Calculated properties

Crystal & Space group & System & Functional & VBM depth below vacuum [eV] \\
\hline
barium disulfide (0 0 1) & Cmcm & 15.0-Å-thick slab & RPBE & 3.71 \\
Mg₂Ge₃O₈ (1 0 0) & C2/m & 4.9-Å-thick slab & r2SCAN & 5.41 \\
CdSb-type zinc monoantimonide (0 1 0) & - & 3.8-Å-thick slab & PBEsol & 4.64 \\
NaAsF6 & Fm-3m & (001) surface, 12.1 Å film & LDA & 9.99 \\